Calculated properties

Formula; Case; Functional; Remark; net Bader charge on the Si atom involved in the reaction at the transition state [e]
α-cristobalite SiO2(101) with 4.9 Si-H per nm²; etch step (*O)3SiH + HF(g) + HF(g) → (*O)3SiF + HF(g) + H2(g) (HF replacing H, with a second HF as the proton's relay), 1.63 nm² cell; r²SCAN+rVV10; charges from the smooth valence density; 3.19